formula & case & functional & bond-breaking Mo···C distance [Å] & Mayer bond index of the breaking Mo···C bond & bond-breaking Si···H distance [Å] & Mayer bond index of the breaking Si···H bond & distance between the Mo and H atoms of the bond being made [Å] & Mayer's bond order for the nascent molybdenum-hydrogen bond \\
\hline
the transition state of the gas-phase reaction Mo(MeCp)(CO)2(NO) + SiH(OSiH3)3 → MoH(CO)2(NO) + Si(OSiH3)3(cyclo[C(CH3)CHCHCHCH]) & singlet path; second reactant: a molecular model of a hydride; surface modeled: silica & ωB97X-D3(BJ) & 2.40 & 1.07 & 1.59 & 0.48 & 1.82 & 0.41 \\